Simulation summary

compound	space group	theory	net spin moment [μB per atom]
TiHfBa2N4	P4mm	HSE06	0.0
ThBeGa2Si	I4mm	r2SCAN	0.0